Calculated properties

When Sr2Ga2Al2TeS7 in Cm is calculated with r2SCAN, the static k value is 9.3.
When MgCa2Se3 in Immm is calculated with PBEsol, the static k value is 17.5.
When Ca6S5Se in C2/m (-2% uniaxial strain along [100]) is calculated with r2SCAN, the static k value is 10.8.
When HgCdBe2S4 in I-4 is calculated with PBEsol, the static k value is 11.2.
When NaZn2GaO4 in I-42m (-1% biaxial strain in the (110) plane) is calculated with r2SCAN, the static k value is 7.4.
When Mo2InKO8 in P-3m1 is calculated with PBEsol, the static k value is 7.3.
We ran r2SCAN on Ca4SeSF4 in C2/m and found that its static k value is 9.0.
When V2HfSrO8 in C2/m is calculated with r2SCAN, the static k value is 13.9.
We ran r2SCAN on AgPbTeF in P4/nmm (at 3 GPa) and found that its static k value is 53.3.
We ran PBEsol on InAgC4N4 in P-43m (at 6 GPa) and found that its static k value is 4.2.
We ran PBEsol on chalcopyrite MgSiP2 (+1% uniaxial strain along [110]) (remark: doubtful) and found that its static k value is 11.5.
When V2GaAlO8 in Cm is calculated with r2SCAN, the static k value is 26.3.